Simulation summary

At the HSE06-D3(BJ)//r²SCAN+rVV10 level, the reaction HfH2* + 2 F* → Hf vacancy + HfH2F2(g) at a top Hf atom (originally bonded to 5 F and 1 O) on a-HfO2 surface, F surface density 6.7 nm⁻² (cell area 1.19 nm²) (remark: not checked against measurements; one patch of a glass that a learned potential made; the surface is metastable, as it has a lower form) shows a desorption energy of the etch product of 4.36 eV.